Calculated properties

| formula | symmetry | theory | enthalpy of formation [eV per atom] |
|---|---|---|---|
| SrScO(BO3) | No. 62 | hybrid DFT (HSE06) | -3.19 |
| SrRhAl4Ge2 | No. 123 | DFT (r2SCAN) | -0.62 |
| SiB4O8 | No. 82 | DFT (r2SCAN) | -2.60 |
| KNaCaCuO2 | I-4m2 | DFT (r2SCAN) | -1.37 |
| TiSe2S | No. 11 | vdW-DF-cx | -0.94 |
| LiAl2VN4 | No. 65 | DFT (r2SCAN) | -1.13 |
| TiSnWO6 | No. 33 | r²SCANh | -2.39 |
| LiNiSbO4 | Pmc21 | r²SCAN+U | -1.67 |